Computed values

When an O atom (bonded to H and C; donating an H bond to O) of intact adsorbed EtCOOH on Mo(110), with half a layer of O in threefold hollows (2×1) (coverage 0.89 per nm²) is calculated with r2SCAN on r2SCAN+rVV10 geometries, the ground-state Bader charge of O is -1.21 e, the QTAIM charge of O in the presence of the core hole, including the hole's charge is -0.75 e and the core-hole-induced increase in the adsorbate's Bader electron count (overestimates CT) is 0.64. We ran PBE0-D3(BJ)//ωB97X-D3(BJ) on the gas-phase dissociative ionization e⁻ + ReO3(OMe) → ReO2(OMe)⁺ + O + 2 e⁻ (remark: not checked against measurements) and found that its thermochemical reaction threshold ΔE(0 K) is 14.82 eV.